First-principles data

r²SCAN run on CsScO2 (Pna21) finished: net moment = 0.00 μB per atom
r²SCAN+rVV10 run on LiBaTeF (P4/nmm) finished: net moment = 0.00 μB per atom
r²SCAN+rVV10 run on cubic ZrSb3 (Im-3m) finished: net moment = 0.00 μB per atom
r²SCAN run on rhombohedral scandium aluminate (ScAlO3) (R-3) finished: net moment = 0.00 μB per atom
r²SCAN run on Ti3SiN2 (P-3m1) finished: net moment = 0.00 μB per atom
r²SCAN+U+rVV10 run on BaSrNi2O6 (P-6m2) finished: net moment = 0.00 μB per atom
r²SCAN+rVV10 run on tetragonal BaMg2Sb2 (I4/mmm) finished: net moment = 0.00 μB per atom
PBEsol run on rhombohedral La2SbTe (R-3m) finished: net moment = 0.00 μB per atom
r²SCAN run on WSi2N4 (R3m) finished: net moment = 0.00 μB per atom
vdW-DF3-opt2 run on trigonal InGe2SCl (P3m1) finished: net moment = 0.00 μB per atom
HSE06 run on rhombohedral rubidium germanium chloride (RbGeCl3) (R3m) finished: net moment = 0.00 μB per atom
r²SCAN run on TbSc4S5 (P63/mmc) (remark: 4f moments left out) finished: net moment = 0.00 μB per atom
r²SCAN+D4 run on trigonal CdGeP2S6 (P3) finished: net moment = 0.00 μB per atom
r²SCAN+rVV10 run on orthorhombic LaTe2O5Cl (Amm2) finished: net moment = 0.00 μB per atom
r²SCAN run on orthorhombic ScAcO3 (Imma) finished: net moment = 0.00 μB per atom
r²SCAN run on orthorhombic BaPdH3 (Cmcm) finished: net moment = 0.00 μB per atom